MgZnO2 (Pmc21) with 6.25% of the Mg sites occupied by Sb (1.3×10²¹ cm⁻³), ordered (non-random) alloy, ordered array of neutral dopants, undoped-host r2SCAN cell, site point group Cs, SOC off; TASK on r²SCAN geometries (remark: not checked against measurements; another form is close in energy, and other methods may prefer it); rigid-band EF − E_CBM of the pure host at equal electron concentration: 1.021 eV; N(EF) of the undoped host with rigid bands filled to the same electron concentration: 2.3e+21 per eV per cm³
Zn2SnO4 (P4122) with In on 6.25% of the Zn sites (1.5×10²¹ cm⁻³), periodic array of neutral dopants, site beside 6 O, at the undoped r2SCAN lattice, site symmetry 2, no spin-orbit coupling; LAK on r²SCAN geometries (remark: not checked against measurements; another form is close in energy, and other methods may prefer it); Fermi energy measured from the bottom of the conduction band: 1.363 eV
F-43m BAs with [Se_As] = 2.3×10²¹ cm⁻³ (6.25% of As sites), non-SOC calculation, ordered array of neutral impurities, host at its undoped r2SCAN lattice constants; LAK on r²SCAN geometries (remark: not checked against measurements); rigid-band EF − E_CBM of the pure host at equal electron concentration: 0.436 eV; N(EF) of the undoped host with rigid bands filled to the same electron concentration: 9.3e+21 per eV per cm³
CdS:Br (wurtzite, P6₃mc) with Br replacing 1.39% of the S atoms (2.8×10²⁰ cm⁻³), periodic doping, neutral charge state, lattice vectors held at pristine r2SCAN+rVV10 values, SOC off; TASK on r²SCAN geometries (remark: not checked against measurements); Fermi level referenced to the CBM in the charged, jellium-compensated undoped cell with as many conduction electrons: 0.574 eV
Ge-doped α-Ga2O3 (R-3c) with 6.25% of the Ga sites substituted (2.6×10²¹ cm⁻³), non-SOC calculation, ordered array of neutral impurities, host at its undoped r2SCAN lattice constants; LAK on r²SCAN geometries (remark: not checked against measurements); Fermi energy measured from the bottom of the conduction band: 1.730 eV
MgZnO2 (Pmc21) with 6.25% of the Zn sites occupied by Si (1.3×10²¹ cm⁻³), long-range-ordered alloy, regularly spaced neutral dopants, constrained to the pristine r2SCAN cell, no SO coupling; HSE06 on r²SCAN geometries (remark: not checked against measurements); Fermi level referenced to the CBM in the charged, jellium-compensated undoped cell with as many conduction electrons: 1.690 eV
MgZnO2 (Pmc21) with 12.5% of the Zn sites occupied by In (2.6×10²¹ cm⁻³), long-range-ordered alloy, regularly spaced neutral dopants, constrained to the pristine r2SCAN cell, no SO coupling; HSE06 on r²SCAN geometries (remark: not checked against measurements); rigid-band EF − E_CBM of the pure host at equal electron concentration: 1.589 eV; N(EF) of the undoped host with rigid bands filled to the same electron concentration: 3.3e+21 per eV per cm³
ZnO (P63mc) with I on 1.39% of the O sites (5.9×10²⁰ cm⁻³), periodic array of neutral dopants, at the undoped r2SCAN lattice, no spin-orbit coupling; r2SCAN (remark: not checked against measurements); Fermi energy measured from the bottom of the conduction band: 0.868 eV
F-43m BP with [Si_B] = 2.7×10²¹ cm⁻³ (6.25% of B sites), non-SOC calculation, ordered array of neutral impurities, host at its undoped r2SCAN lattice constants; TASK on r²SCAN geometries (remark: not checked against measurements); rigid-band EF − E_CBM of the pure host at equal electron concentration: 0.496 eV; N(EF) of the undoped host with rigid bands filled to the same electron concentration: 8.7e+21 per eV per cm³
InGaZnO4:Y (R3m) at a doping concentration of 7.7×10²⁰ cm⁻³ (6.25% of Zn replaced), non-SOC calculation, crystal with distinct Ga and Zn layers, ordered array of charge-neutral dopants, undoped lattice constants from r2SCAN; LAK on r²SCAN geometries (remark: not checked against measurements); rigid-band EF − E_CBM of the pure host at equal electron concentration: 0.971 eV; N(EF) of the undoped host with rigid bands filled to the same electron concentration: 1.5e+21 per eV per cm³
MgZnO2 (Pmc21) with Ce on 6.25% of the Mg sites (1.3×10²¹ cm⁻³), ordered alloy, periodic array of neutral dopants, at the undoped r2SCAN lattice, no spin-orbit coupling; r2SCAN (remark: not checked against measurements; dopant states pin the Fermi level, so the carrier count is an estimate); rigid-band EF − E_CBM of the pure host at equal electron concentration: 1.005 eV; N(EF) of the undoped host with rigid bands filled to the same electron concentration: 2.1e+21 per eV per cm³
InN (P63mc) with Se on 6.25% of the N sites (2.0×10²¹ cm⁻³), periodic array of neutral dopants, at the undoped r2SCAN lattice, no spin-orbit coupling; TASK on r²SCAN geometries (remark: not checked against measurements); Fermi level referenced to the CBM in the charged, jellium-compensated undoped cell with as many conduction electrons: 2.095 eV
R3m InGaZnO4 with 11.1% of the Ga atoms replaced by P (1.4×10²¹ cm⁻³), crystal with separate Ga and Zn layers, neutral dopants in a periodic supercell, undoped r2SCAN lattice parameters, Cs site symmetry, without SOC; r2SCAN (remark: not checked against measurements; another form is close in energy, and other methods may prefer it); rigid-band EF − E_CBM of the pure host at equal electron concentration: 1.875 eV; N(EF) of the undoped host with rigid bands filled to the same electron concentration: 3.1e+21 per eV per cm³
cubic In2O3 (space group Ia-3) in which Nb replaces 1.56% of the In atoms (4.8×10²⁰ cm⁻³), ordered array of neutral impurities, 6 nearest-neighbor O, pure host's r2SCAN lattice, local symmetry 2, spin-orbit coupling neglected; TASK on r²SCAN geometries (remark: not checked against measurements); Fermi level referenced to the CBM in the charged, jellium-compensated undoped cell with as many conduction electrons: 1.119 eV
CdS:Cl (wurtzite, P6₃mc) with Cl replacing 1.39% of the S atoms (2.8×10²⁰ cm⁻³), periodic doping, neutral charge state, lattice vectors held at pristine r2SCAN+rVV10 values, SOC off; LAK on r²SCAN geometries (remark: not checked against measurements); Fermi level referenced to the CBM in the charged, jellium-compensated undoped cell with as many conduction electrons: 0.625 eV
F-doped α-Ga2O3 (R-3c) with 4.17% of the O sites substituted (2.6×10²¹ cm⁻³), non-SOC calculation, ordered array of neutral impurities, host at its undoped r2SCAN lattice constants; LAK on r²SCAN geometries (remark: not checked against measurements); Fermi level referenced to the CBM in the charged, jellium-compensated undoped cell with as many conduction electrons: 1.792 eV